Crystal; System; Theory; Remark; Inward force on the departing fragment at 344.74 fs [eV/Å]; Inward force on the departing fragment at 553.18 fs [eV/Å]; Inward force on the departing fragment at 734.17 fs [eV/Å]; Inward force on the departing fragment at 863.11 fs [eV/Å]; Inward force on the departing fragment at 960.09 fs [eV/Å]
reconstructed m-HfO2(001) (initially bare) with 5.7 per nm² of O→2 Cl substitutions; recoil ejection of HfCl from the surface, kick along the outward normal to the group HfCl as a whole, which has 2 Hf-O and 3 Hf-Cl bonds to the surface and whose Hf lies 2.26 Å below the highest atom, 1.06 nm² cell at 0 K, one trajectory after a recoil of 10.42 eV, the departing fragment being the kicked atoms with any ligands that hung on them, less any that have broken away; r2SCAN molecular dynamics; may be off, as the trajectory didn't conserve energy well; 2.67; -0.09; 0.59; -1.17; 3.11